Calculated properties

compound	symmetry	system	method	remark	result
MgHf5Ir6	Immm	(001) surface, 19.6 Å film	r²SCAN	-	mean nearest-neighbor separation 2.747 Å; separation of the film's two opposite outermost atomic planes 18.06 Å; minimum nearest-neighbour distance 2.620 Å
orthorhombic Sn₂CaO₃	Pnma	2D sheet, number of layers: 2	HSE06+D3	-	mean nearest-neighbor separation 2.115 Å; thickness excluding van der Waals radii 11.11 Å; mean interlayer distance 7.041 Å
pyrite-type PtO₂	-	(001)-oriented surface, 7.4 Å thin film	r²SCAN	-	CBM depth below vacuum 6.57 eV
cubic InPt₇	Fm3̄m	Sn_In, 1 out of 4	r²SCAN	doubtful	substitutional energy 0.30 eV
orthorhombic LaSO	Cmce	(110)-oriented surface, 10.7 Å thin film	DFT-LDA	-	ionization potential (IP) 3.72 eV
orthorhombic GaHf₃N	Cmcm	(110)-oriented surface, 9.5 Å thin film	HSE	doubtful: it includes the strain energy of another functional's geometry	surface energy per unit area 2.35 J/m^2
TaMo3Se7Te	P3m1	P substituting for Te, 1 in 4	r²SCAN	doubtful: it includes the strain energy of another functional's geometry	substitutional energy 0.44 eV
VHf2TaC4	R-3m	-	DFT-LDA	-	electronic DOS in a window of about ±0.2 eV centered on the Fermi energy 0.338 states/eV per atom